Crystal	Space group	System	Method	Surface energy [J/m²]
C54 TiSi$_{2}$(100) slab	-	t$_{film}$ = 3.6 Å	DFT-PBE	1.91
fluorite-type Al2Cu	Fm-3m	(111) surface, 9.9 Å film	EAM (force field)	1.05